First-principles data

HSE06 at r²SCAN's lattice gives Li at an interstitial site (Li(i)) in zinc blende gallium monoarsenide (q = +1, point group Td) an average distance between the defect Li and its 4 neighbouring As atoms in a supercell of 64 lattice sites sampled at a single k-point of 2.498 angstrom.

DFT (PBEsol) gives O replacing Se complexed with a W-site vacancy (OSe–VW) in 2H-tungsten(IV) selenide (P6_3/mmc, hexagonal) (2H polytype, at the measured lattice, charge -1, Cs symmetry, local vibrational mode: the highest of 4) (remark: the ground state's spin is unsure) a mode frequency (harmonic) of 594 cm-1.

DFT (r2SCAN) predicts that Zn replacing Al complexed with H at an interstitial site (Zn(Al)–H(i)) in w-aluminium nitride (net spin moment: 1 μB for charge +1, 0 μB for charge 0) (remark: one charge would lose its carrier to a band; from an extrapolated curve; such barriers missed their lab check, and real ones can be far lower) has an activation barrier for capture of a hole at charge 0, Marcus model of 0.19 eV.

DFT (r2SCAN) predicts that Ce-doped β-Ga2O3 (C2/m, 1.67% of Ga sites substituted, 6.3×10²⁰ cm⁻³) (charge-neutral periodic doping, site bonded to 6 oxygen atoms, cell fixed to the undoped r2SCAN lattice, no spin-orbit interaction) (remark: not checked against measurements; dopant states pin the Fermi level, so the carrier count is an estimate) has a Ce character of the CBM of 0.3 % and a minority-minus-majority spin splitting of the conduction band minimum (CBM) of 0.002 eV.

rev-vdW-DF2//r²SCAN+rVV10 gives the reaction 1/2 I2(g) → I(surface) on initially bare 4H-SiC(11-20) after adsorption of 7.5 I per nm² (cell area 1.07 nm²) (remark: r2SCAN+rVV10 missed its lab check on metals) a mean reaction energy between zero coverage and this coverage of -1.12 eV and an incremental reaction energy, averaged from 3.7 per nm² up to this coverage of -0.75 eV.

DFT (r2SCAN) predicts that Mg on the Al sublattice at the Σ5 (310)[001] symmetric tilt GB of Cu3Au-type Al3Sc (Al substitutional site, 2.5 Å off the boundary plane, 1 solute/1.06 nm²) (remark: not checked against measurements) has an energy of the segregated solute minus that of the solute on a substitutional site in bulk Al3Sc of -0.09 eV.

harmonic transition-state theory on optB88-vdW//rev-vdW-DF2 gives the elementary step SiClF* → SiCl* + F* on the Si-terminated ZrSi2(021) surface, axes c < a < b (remark: the same calculation in rev-vdW-DF2 missed its lab check on barriers) a log10 k_fwd (s⁻¹) at 200 °C of 6.2, a log10 k_fwd (s⁻¹) at 300 °C of 7.4, a log10 k_fwd (s⁻¹) at 400 °C of 8.2 and a log10 kb (s⁻¹ per site, unit coverages) at 300 °C of 5.1.

harmonic transition-state theory on optB88-vdW//rev-vdW-DF2 gives the reaction Rh(cod)(Cp)* + H* → Rh(cod)* + CpH* on Rh(111) precovered with 10.2 H per nm² (1.57 nm² cell, cod: 1,5-cyclooctadiene) (remark: the same calculation in rev-vdW-DF2 missed its lab check on clean surfaces' barriers; a lower path may have been missed; only an estimate, as no saddle converged; may be too fast, as any rise to the separated fragments isn't counted) a log₁₀(k1/s⁻¹), forward step, per site with θ = 1 for each adsorbed reactant, T = 200 °C of 3.4, a log₁₀(k1/s⁻¹), forward step, per site with θ = 1 for each adsorbed reactant, T = 300 °C of 5.0 and a log₁₀(k1/s⁻¹), forward step, per site with θ = 1 for each adsorbed reactant, T = 400 °C of 6.1.

r²SCAN+rVV10 predicts that the reaction I* + H* → HI(g) (recombinative desorption) at an adatom and the nearest rest atom (Ge-I and Ge-H) on otherwise clean Si(111)-2×2 with adatoms (surface supercell of 1.54 nm²) (remark: this method missed its lab check on barriers; no saddle was found) has a reaction barrier of 1.94 eV.

r²SCAN+rVV10 gives the etch step (*Ge)GeBr3 + H2O(g) → *GeH + GeBr3(OH)(g) (H2O breaking the last Ge-Ge back bond) on Ge(111), with one H on each top Ge atom (1.25 nm² cell) a new Ge-H bond length in the product of 1.54 angstrom.

DD-PBE0 on HSE06 geometries gives a C substitutional complexed with a Te substitutional (CSi–TeSi) in elemental silicon-I (charge +1, spin 1/2, about C3v symmetry, nucleus: C with 3 Si at 1.92 Å, part of the defect and with the most spin) (remark: sensitive to the k-mesh) a Voronoi atomic spin population ρ of 0.511 electrons.

RPBE ΔSCF on r²SCAN+rVV10 geometries gives an N atom (bonded to 2 C and Zr, and to Ir of the surface; one of 3 alike) of intact adsorbed ZrCp(NMe2)3 on bare Ir(111) slab (coverage = 0.98/nm2) (remark: not checked against measurements; at best metastable, as a reacted form is lower) a core-level N 1s binding-energy shift (relative to N bonded to 2 C and Zr in gaseous ZrCp(NMe2)3, a mean over 3 such atoms, after adding the adsorbate-free surface's work function) of 1.45 eV.

hybrid DFT (HSE06) predicts that F replacing O complexed with F replacing O (FO–FO) in quartz-type germanium(IV) oxide (charge -1, spin 1/2, about C1 symmetry, nucleus: O with 2 Ge at 1.72 to 1.82 Å, 1.82 Å from the atom with the most spin, the higher in isotropic coupling's size of 2 such) (remark: this charge is never the stable one) has a ¹⁷O Fermi contact term of -111 MHz, a ¹⁷O dipolar hyperfine coupling T (A∥ = a_iso + 2T) of -7.09 MHz, an oxygen-17 quadrupole coupling constant (QCC) of -7.62 MHz, a η_EFG of 0.48, a Voronoi atomic spin population ρ of 0.055 electrons and a PAW-sphere s spin population of the atom of 0.012 electrons.

r²SCAN+rVV10//rev-vdW-DF2 predicts that the reaction Al(CH3)3Br* → Al(CH3)2Br* + CH3* on Al-terminated D023-ZrAl3(110) (remark: the same calculation in rev-vdW-DF2 missed its lab check; further bonds break past the saddle) has a forward barrier Ea,fwd, referenced to the adsorbed reactant of 0.39 eV.

DFT (PBEsol) predicts that randomly distributed substitutional Si on Al sites in nickel monoaluminide (Pm-3m, cubic) (Al-site fraction 12%, overall site fraction 6.1/100) has a g(EF), electronic density of states per atom at the Fermi level of 0.37 states/(eV atom).

DFT (PBEsol) gives randomly distributed substitutional Nb on Ti sites in titanium disilicide (Fddd, orthorhombic) (Ti-site fraction 9%, overall site fraction 2.9/100) an RMS atomic displacement from lattice sites of 0.02 angstrom and an ε_max, largest principal strain against the volume-matched perfect crystal, in any cell, ±2 pp of 0.2 %.